compound, space group, system, method, remark, result
triclinic KTiPSe5, "P-1, No. 2", "neutral K self-interstitial (K_i), 32-atom supercell, elemental reference states", r²SCAN+D3(BJ)-ATM, doubtful: it includes the strain energy of another functional's geometry, formation energy E_f -2.02 eV
4H-tin disulfide, "P6_3mc, No. 186", "Li on the Sn site (LiSn), on 1 of 8 sublattice sites", LDA, doubtful: it includes the strain energy of another functional's geometry, energy of substitution 2.61 eV
Mo2S3Te, Pmc21, "sheet, 1 layer", HSE06, -, calculated minimum vertical band gap 1.931 eV
tetragonal Ti2VIr3, "P4/mmm, No. 123", -, PET-OMAD-S (machine-learned potential), -, ΔEf -0.71 eV/atom
tetragonal Cs2MoOBr5 (100), "I4mm, No. 107", 15.0 Å slab, LDA, -, electron affinity (EA) 5.07 eV
tantalum dihydride, -, "(111)-cut slab, approximately 10 Å thick", HSE12, -, calculated band gap 0.00 eV
monoclinic Zn8S2TeSe5, "Pm, No. 6", -, evGW@r²SCAN, -, median photon energy of the optical transitions 7.152 eV
tetragonal FePt2 (001), "I4_1/amd, No. 141", 17.2 Å slab, LDA, -, density of electronic states g(E) within roughly 0.2 eV on either side of the Fermi level 0.922 states/eV per atom; spin polarization around the Fermi energy -32.83 %; highest spin moment of any atom 3.254 Bohr magnetons
monoclinic SnSi4, "Cm, No. 8", -, HSE06, -, calculated largest gap near EF 0.546 eV; calculated HOMO-LUMO energy gap ΔEHL 0.546 eV
tetragonal Ti2NbRu3, "P4/mmm, No. 123", "Pd on the Ru site (PdRu) (site 3 of 4), 4.17% Pd substitution", r2SCAN, "doubtful: the cells may differ in a second way, such as a distortion that only some of them made, so their differences needn't come from the stated change", mean dopant–neighbour distance over the 8 closest atoms 2.690 Å
C15 TaV2, -, -, r²SCAN+rVV10, -, density of electronic states g(E) within roughly 0.4 eV on either side of the Fermi level 1.363 states/eV per atom
orthorhombic BaNiO2 (100), "Cmcm, No. 63", 8.4 Å slab, PBEsol, -, vacuum work function 3.55 eV